Computed values

r²SCAN predicts that Rb$_2$B$_2$SeS$_5$ (P2$_1$, monoclinic) has a calculated band-gap energy of 2.44 eV. PBE gives the (11-20) surface of Ge3Si (R3m) (7.9 Å film, hydrogen-capped) an ionization potential (IP) of 4.37 eV. PBE gives the ScZnAlO$_4$(11$\bar{2}$0) surface (R3m, rhombohedral) (film thickness 4.8 Å) (remark: doubtful: it includes the strain energy of another functional's geometry) a surface formation energy of 1.22 J m⁻². PBE+D3(BJ) gives a two-dimensional structure of AgCuI$_2$ (P2$_1$/m, monoclinic) (layer count 1) an electron affinity (EA) of 3.24 eV. PBE gives the (110) surface of AgSe (F-43m) (12.4 Å film) (remark: doubtful: it includes the strain energy of another functional's geometry) a surface formation energy of 0.27 J m⁻². PBE gives the Ga$_2$CO(11$\bar{2}$0) surface (R3m, rhombohedral) (film thickness 6.6 Å) an electron affinity (EA) of 5.05 eV. HSE06@PBE predicts that the zinc-blende SiSn(110) surface (film thickness: 6.4 Å, termination: H) has a calculated direct gap E$_g$,dir of 2.042 eV. PBEsol gives the Ga$_5$As$_2$Sb$_3$(11$\bar{2}$0) surface (R3m, rhombohedral) (film thickness 6.3 Å) an ionization potential (IP) of 4.79 eV.